Calculated properties

Crystal & Symmetry & System & Method & Remark & Result & experiment \\
\hline
Cr₂Au₂C & P3̄m1 & - & r²SCAN & - & E_hull (compound itself excluded from the hull) 84 meV atom⁻¹; DOS at EF 0.31 per eV per atom & - \\
Cd3Cr9TeS15 & Pm & - & HSE06 & - & total magnetic moment per atom 1.00 μ_B/atom & - \\
CuGa₂RhS₅ & P2₁/m & - & r²SCAN & - & mass density 4.48 g/cm3; E_hull (compound itself excluded from the hull) 3 meV atom⁻¹; E_coh per atom 4.02 eV atom⁻¹ & - \\
RhOCl & P63mc & - & r²SCAN & - & B0 42 GPa & - \\
ZnSnSb₂ (zinc tin antimonide) & Pmma & - & r2SCAN+rVV10 & - & theoretical energy gap 0.00 eV & ZnSnSb2 (chalcopyrite, I-42d): band gap = 0.4 eV (298 K) \\
Ba₂Al₂Se₅ & P2₁/c & - & r²SCAN & - & mass density 4.47 g/cm3; E_hull (compound itself excluded from the hull) 32 meV atom⁻¹; E_coh per atom 4.35 eV atom⁻¹ & - \\
CaMgRh₂O₅ & Pmc2₁ & - & r²SCAN & - & mass density 6.07 g/cm3; E_hull (compound itself excluded from the hull) 41 meV atom⁻¹; E_coh per atom 5.12 eV atom⁻¹ & - \\
AgScS₂ & P3m1 & - & r²SCAN & - & rigidity modulus 21 GPa; E 56 GPa & - \\
PdHf2O6 & R-3m & - & r²SCAN & - & mass density 7.88 g/cm3; E_hull (compound itself excluded from the hull) 218 meV atom⁻¹; E_coh per atom 6.23 eV atom⁻¹ & - \\
TaPt2 & Cmcm & - & r²SCAN & - & max. atomic moment 0.28 μB; saturation magnetisation μ_0M_s 0.00 T; Fermi-level spin polarization magnitude 0.00 %; min(E_non-FM) − EFM -9.6 meV per magnetic atom & - \\
MgInSiN₃ & Pna2₁ & - & r²SCAN & - & atomic volume 12.1 Å³ per atom & - \\
RbPbBi & Pnma & - & r²SCAN & - & formation energy -0.35 eV atom⁻¹ & - \\
Y2TaS5 & R-3m & - & r2SCAN+rVV10 & the magnetic order is undecided & total magnetic moment per atom 0.12 μ_B/atom & - \\
BaAu₂Ge & I4̄2d & - & r2SCAN+rVV10 & - & atomic volume 27.6 Å³ per atom & - \\
Ga₈GeAs₆Te & F4̄3m & (111) surface plane & r²SCAN & may be polar & surface energy 0.83 J/m2 & - \\
Zn₄FeScO₇ & P6₃/mmc & - & r2SCAN+U & - & atomic volume 11.6 Å³ per atom & - \\
Mg₆Bi₃As & Ia3̄ & - & r²SCAN & - & atomic volume 29.2 Å³ per atom & - \\
NaRh₂NbO₆ & P2₁2₁2₁ & - & r²SCAN & - & total magnetic moment per atom 0.00 μ_B/atom & - \\
IrSe₂ (iridium diselenide) & P1̄ & non-spin-polarized & r2SCAN+rVV10 & - & formation energy -0.35 eV atom⁻¹ & - \\
V₂CoC₂ & I4/mmm & - & r²SCAN & - & atomic volume 9.7 Å³ per atom & - \\
Ti₄Ta₃Mn & Im3̄m & - & r²SCAN & - & B0 132 GPa & - \\
Ba₃Mo₂As₄ & C2/m & - & r²SCAN & - & mass density 5.53 g/cm3; E_hull (compound itself excluded from the hull) 72 meV atom⁻¹; E_coh per atom 4.11 eV atom⁻¹; DOS at EF 0.17 per eV per atom & - \\
Li₅MgSbTe₂ & P3m1 & (0001) surface plane & r2SCAN+rVV10 & - & surface energy 0.34 J/m2 & - \\
sillimanite (Al₂SiO₅) & Pnma & - & r²SCAN & - & mass density 3.24 g/cm3; E_hull (compound itself excluded from the hull) -1 meV atom⁻¹; E_coh per atom 6.46 eV atom⁻¹ & density = 3.2 g/cm³ (sillimanite) \\
Bi2RuO5 & Pnma & - & r2SCAN+rVV10 & - & atomic volume 15.3 Å³ per atom & - \\
Ge₃MoO₆ & P312 & - & r2SCAN+U & - & max. atomic moment 1.67 μB; saturation magnetisation μ_0M_s 0.00 T; min(E_non-FM) − EFM -418 meV per magnetic atom & - \\
Co₂FeSbO₆ & R3 & - & r2SCAN+U & - & atomic volume 10.8 Å³ per atom & - \\
MgIr₂Zn₅ & I4mm & - & r²SCAN & - & total magnetic moment per atom 0.00 μ_B/atom & - \\
Nb₁₂Mn₃Sn & Fm3̄ & (331) surface plane & r²SCAN & - & surface energy 2.45 J/m2 & - \\
Ni3GaP3 & Imm2 & - & a learned potential, harmonic, on a structure that the potential relaxed and DFT didn't & - & wavenumber of the lowest-lying q = 0 optical phonon computed with an ML potential (negative for an unstable mode) 13 cm^-1; maximum phonon frequency at Γ from a machine-learned interatomic potential (no NAC) 529 cm^-1; lowest vibrational wavenumber among modes that double the unit cell (machine-learned force field, negative when imaginary) 6 cm^-1; most negative phonon frequency (MLIP, 0 if no imaginary modes) 0 cm^-1; highest phonon wavenumber calculated with a machine-learning force field 529 cm^-1; ⟨ωph⟩ (ML potential) 247 cm^-1 & - \\
SnMoO₃ & Pc & - & r2SCAN+rVV10 & - & atomic volume 13.3 Å³ per atom & - \\
Nb3Pd & Pm-3n & (221) surface & r²SCAN & - & surface energy 2.51 J/m2 & - \\